Simulation summary

## HfNi5 [F-43m]
LAK results
remark: doubtful
DOS spin polarization near E_F: -45.21 %
maximum site-projected spin moment: 0.872 μ_B

## Ag2Cu3InSn2 [Pm], P = 4.5 GPa
GGA-PBE results
electronic DOS in a window of about ±0.2 eV centered on the Fermi energy: 0.348 states/eV per atom